crystal; space group; system; functional; computed smallest direct gap [eV]
monoclinic C₅H₁₀N₂O₅; C2/c, monoclinic; at 0.5 GPa; rVV10; 4.614
trigonal Sn₂TiHfS₈; P3m1, trigonal; -; LDA; 0.500